Calculated properties

WC gives Pt substituting for Ir in LaHf2Ir2 (I4/mmm) (25% Pt) an electronic density of states near the Fermi level (within about 0.4 eV) of 0.771 states/eV per atom.
PBEsol predicts that BaMg2AgGe (I4mm) has an electronic density of states near the Fermi level (within about 0.4 eV) of 0.453 states/eV per atom.
optB86b-vdW predicts that Ir3Rh (P4/mmm) has an electronic density of states near the Fermi level (within about 0.4 eV) of 1.045 states/eV per atom.
r2SCAN predicts that ordered ScAs0.5Sb0.5 (P4/mmm) has an electronic density of states near the Fermi level (within about 0.4 eV) of 0.136 states/eV per atom.
HSE06 predicts that a neutral W-on-Mo antisite in WTiMo2Te8 (P-6m2) (48-atom cell) has an electronic density of states near the Fermi level (within about 0.4 eV) of 0.120 states/eV per atom.
r2SCAN predicts that Ni3Pt (P63/mmc) has an electronic density of states near the Fermi level (within about 0.4 eV) of 1.136 states/eV per atom, a spin polarization near the Fermi level of -73.01 %, a Voigt–Reuss–Hill shear modulus of 77.90 GPa, a VRH Young's modulus of 207.2 GPa, an elastic stiffness constant C11 of 330.2 GPa and an elastic stiffness constant C12 of 154.7 GPa.
r2SCAN predicts that the Al_B defect (6-fold site) in FeB4 (Pnnm) (1/32 substitution) has an electronic density of states near the Fermi level (within about 0.4 eV) of 0.317 states/eV per atom.
HISS predicts that K3ZrNb2O9 (P-3m1) has an electronic density of states near the Fermi level (within about 0.4 eV) of 0.326 states/eV per atom.
LDA predicts that Ca10PbSb5 (C2/m) (near configuration) (remark: doubtful: the average over energy may be far from the value at the Fermi level itself, and can even change the other way) has an electronic density of states near the Fermi level (within about 0.4 eV) of 0.312 states/eV per atom.
PBEsol predicts that NiCu6Zn (P4/mmm) has an electronic density of states near the Fermi level (within about 0.4 eV) of 0.362 states/eV per atom.
HSE06 gives a neutral Ge interstitial in Sn6Ge9Si (Cm) (32-atom cell) an electronic density of states near the Fermi level (within about 0.4 eV) of 0.228 states/eV per atom.
optB88-vdW gives CaLaPdCu (Pm) an electronic density of states near the Fermi level (within about 0.4 eV) of 0.686 states/eV per atom.
r2SCAN gives Pd2Ni5 (R-3m) an electronic density of states near the Fermi level (within about 0.4 eV) of 1.146 states/eV per atom, a spin polarization near the Fermi level of -72.31 % and a highest spin moment of any atom of 0.835 μB.
PBEsol gives the neutral Vac_Ni defect in Ta2Pd9Ni (P4/mmm) (48 atoms per supercell) an electronic density of states near the Fermi level (within about 0.4 eV) of 0.592 states/eV per atom, a spin polarization near the Fermi level of -21.56 % and a highest spin moment of any atom of 0.817 μB.
r2SCAN+rVV10 gives the Ru_Rh defect in La6RhCo (R-3) (1/4 substitution) an electronic density of states near the Fermi level (within about 0.4 eV) of 1.065 states/eV per atom.
r2SCAN predicts that Zr2Ag2In3Sn (Fmmm) has an electronic density of states near the Fermi level (within about 0.4 eV) of 0.336 states/eV per atom and an energy relative to the composition-weighted average of ZrAgIn2 and ZrAgSn2 in their P4/mmm forms of -18.23 meV atom⁻¹.
r2SCAN predicts that ordered Ba0.5Sr2.5InGaSn2 (C2) has an electronic density of states near the Fermi level (within about 0.4 eV) of 0.296 states/eV per atom and an energy relative to the composition-weighted average of Ba3InGaSn2 and Sr3InGaSn2 in their Imm2 forms of 8.535 meV atom⁻¹.
PBEsol predicts that HfTiRu6C (F-43m) has an electronic density of states near the Fermi level (within about 0.4 eV) of 1.012 states/eV per atom and an energy relative to the composition-weighted average of Hf2Ru6C and Ti2Ru6C in their Fm-3m forms of 10.66 meV atom⁻¹.
HISS gives ordered Y3In0.75Al0.25 (P4/mmm) an electronic density of states near the Fermi level (within about 0.4 eV) of 1.105 states/eV per atom.
LDA predicts that Hg substituting for Al in InAlTe3 (R3m) (1 in 7) (remark: doubtful: the result may have an error that comes from the set-up or the analysis) has an electronic density of states near the Fermi level (within about 0.4 eV) of 0.389 states/eV per atom.
HSE06 gives Nb substituting for Ta in TaFeCo4 (F-43m) (1 in 4) an electronic density of states near the Fermi level (within about 0.4 eV) of 0.374 states/eV per atom, a spin polarization near the Fermi level of 0.46 %, a net magnetic moment of the simulation cell (spin only) of 37.55 μB and a highest spin moment of any atom of 3.356 μB.
r2SCAN gives Pt substituting for Rh (site 1 of 3) in La2Rh5B4 (Fmmm) (1 in 15) an electronic density of states near the Fermi level (within about 0.4 eV) of 0.362 states/eV per atom.
AM05+U predicts that CaTi2O4 (Cmcm) has an electronic density of states near the Fermi level (within about 0.4 eV) of 0.367 states/eV per atom.
HSE06 gives the neutral Cu_Ta defect (8-fold site) in Ta3Ru4Cu (Pmmm) (32 atoms per supercell) an electronic density of states near the Fermi level (within about 0.4 eV) of 0.311 states/eV per atom.
r2SCAN+SOC gives the La_Ca defect in Ca2NbNi3As4 (C222) (1/6 substitution) an electronic density of states near the Fermi level (within about 0.4 eV) of 0.476 states/eV per atom.
HSE06 gives a neutral Cu interstitial in CaCu2Ge (P63/mmc) (32-atom cell) an electronic density of states near the Fermi level (within about 0.4 eV) of 0.226 states/eV per atom.
PBEsol predicts that Pt3In (C2/m) has an electronic density of states near the Fermi level (within about 0.4 eV) of 0.630 states/eV per atom.
r2SCAN+SOC predicts that the In_Mg defect (14-fold site) in Ca2Mg3Y (P4/mmm) (1/12 substitution) has an electronic density of states near the Fermi level (within about 0.4 eV) of 0.790 states/eV per atom.
PBEsol predicts that a neutral Nb vacancy in NbRhNi4 (F-43m) (24-atom cell) has an electronic density of states near the Fermi level (within about 0.4 eV) of 1.548 states/eV per atom, a highest spin moment of any atom of 0.006 μB and a spin polarization near the Fermi level of -6.56 %.
PBEsol gives SiCo3Ge2 (P6/mmm) (remark: doubtful) an electronic density of states near the Fermi level (within about 0.4 eV) of 0.617 states/eV per atom.
PBEsol predicts that the neutral Vac_Pt defect (site 1 of 3) in Ca2Pt4AuSn3 (P-4m2) (30 atoms per supercell) has an electronic density of states near the Fermi level (within about 0.4 eV) of 0.456 states/eV per atom.
HSE06 gives the Bi_Cd defect in rock-salt CdSe (1/16 substitution) an electronic density of states near the Fermi level (within about 0.4 eV) of 0.085 states/eV per atom.